{"formula": "EtOH adsorbed on bare InP(110)", "case": "associative (non-dissociative) adsorption at 0.68 nm⁻²", "xc": "HSE06-D3//r²SCAN+rVV10", "remark": "the same calculation in r2SCAN+rVV10 missed its lab check", "adsorption energy (negative if bound) [eV]": -1.05}
{"formula": "N2H4 adsorbed on the hydroxylated anatase TiO2 (001) surface (4.7 terminal OH nm⁻²)", "case": "associative (non-dissociative) adsorption at 0.78 nm⁻²", "xc": "r²SCAN+rVV10", "remark": "not checked against measurements; the real surface's reconstruction is left out", "adsorption energy (negative if bound) [eV]": -1.17}
{"formula": "Al/Ir-terminated IrAl(110) with adsorbed Al(CH2CHCH2)(C2H5)2", "xc": "RPBE//rev-vdW-DF2", "remark": "the same calculation in rev-vdW-DF2 missed its lab check", "adsorption energy E_ads (negative = bound) [eV]": -1.14, "formation energy with Al(s), CH4(g) and H2(g) as reference states [eV]": 5.81}
{"formula": "SiH3I on the (111) surface of copper", "xc": "rev-vdW-DF2", "remark": "this method missed its lab check", "adsorption energy E_ads (negative = bound) [eV]": -0.65, "formation energy taking SiH4(g), HI(g) and H2(g) as reference states [eV]": -1.30}
{"formula": "CH3NCNCH3 on CoSi2(111) with Si termination and an Cl precoverage of 5.4 per nm²", "case": "periodic surface cell of 1.12 square nanometres", "xc": "rev-vdW-DF2", "remark": "this method missed its lab check on clean surfaces; the surface itself rearranges; the layer has a lower arrangement that the search missed", "adsorption energy E_ads (negative = bound) [eV]": -3.32, "coverage-induced change in adsorption energy from the clean surface (positive if weaker) [eV]": -0.88}
{"formula": "adsorbed MoCl5 on the Si0.5Ge0.5(100)-2×1 surface with singly H-terminated dimers (one H per dimer atom)", "case": "associative (non-dissociative) adsorption at 0.82 nm⁻²", "xc": "rev-vdW-DF2//r²SCAN+rVV10", "remark": "not checked against measurements; one random arrangement of the alloy; a bond of the surface opens", "adsorption energy (negative if bound) [eV]": -0.79}
{"formula": "CO2 on the (0001) surface of ruthenium precovered with 11.8 oxygen atoms per nm²", "case": "periodic surface cell of 1.02 square nanometres", "xc": "optB88-vdW//rev-vdW-DF2", "remark": "the same calculation in rev-vdW-DF2 missed its lab check on clean surfaces", "adsorption energy E_ads (negative = bound) [eV]": -0.29}
{"formula": "AlCl3 on the clean wurtzite ZnO(10-10) surface", "case": "associative (non-dissociative) adsorption at 0.75 nm⁻²", "xc": "RPA+rSE@PBEsol//r²SCAN+rVV10", "remark": "not checked against measurements; counts from the monomer, though the vapour can be largely dimers", "adsorption energy (negative if bound) [eV]": -3.58}
{"formula": "atomic Br on OH-terminated amorphous Al2O3 (7.2 OH nm⁻²)", "case": "surface concentration 0.90E14 cm-2", "xc": "r²SCAN+rVV10", "remark": "not checked against measurements; one small patch, and a learned potential made the glass; the surface is metastable, as it has a lower form", "adsorption energy (negative if bound) [eV]": -1.06, "adsorption energy relative to ½ Br2 [eV]": 0.11}
{"formula": "SiH3/NiSi(010) adsorption system, bare substrate, Pnma axes with b < a and b < c", "case": "associative (non-dissociative) adsorption at 0.89 nm⁻²", "xc": "r²SCAN+rVV10", "remark": "not checked against measurements; the thin slab distorts; the surface is metastable, as it has a lower form; at best metastable, as a reacted form is lower in r2SCAN+rVV10", "adsorption energy (negative if bound) [eV]": -2.74}
{"formula": "WOCl3 on Si-terminated tetragonal WSi2(112)", "xc": "RPBE//rev-vdW-DF2", "remark": "the same calculation in rev-vdW-DF2 missed its lab check; the surface itself rearranges; some starts fell apart, so it may be short-lived", "adsorption energy E_ads (negative = bound) [eV]": -1.39, "ΔE_form (ref. W(s), HCl(g), H2O(g), H2(g)) [eV]": -1.80}
{"formula": "H2O on the (111) surface of molybdenum", "xc": "RPBE//rev-vdW-DF2", "remark": "the same calculation in rev-vdW-DF2 missed its lab check", "adsorption energy E_ads (negative = bound) [eV]": -0.41}
{"formula": "C2H4 adspecies on the Si termination of NbSi2(10-12)", "xc": "optB88-vdW//rev-vdW-DF2", "remark": "the same calculation in rev-vdW-DF2 missed its lab check", "adsorption energy E_ads (negative = bound) [eV]": -1.10, "formation energy relative to CH4(g) and H2(g) [eV]": 1.21}
{"formula": "HF adsorbed on amorphous SiO2 with 4.1 Si-CH3 per nm²", "case": "coverage 0.69 per nm², intact", "xc": "r²SCAN+rVV10", "remark": "not checked against measurements; one small patch, and a learned potential made the glass", "adsorption energy (negative if bound) [eV]": -0.48}
{"formula": "HexSH adsorbed on hydroxylated monoclinic ZrO2(-111), with 4.5 bridging OH per nm²", "case": "associative (non-dissociative) adsorption at 0.75 nm⁻²", "xc": "HSE06-D3//r²SCAN+rVV10", "remark": "not checked against measurements; at best metastable, as a reacted form is lower in r2SCAN+rVV10", "adsorption energy (negative if bound) [eV]": -1.42}
{"formula": "HCl adsorbed on Ir(111) precovered with 7.8 Cl per nm²", "case": "1.03 nm² cell", "xc": "r²SCAN+rVV10//rev-vdW-DF2", "remark": "the same calculation in rev-vdW-DF2 missed its lab check on clean surfaces; the search may have missed a lower arrangement of the layer", "adsorption energy E_ads (negative = bound) [eV]": -0.25}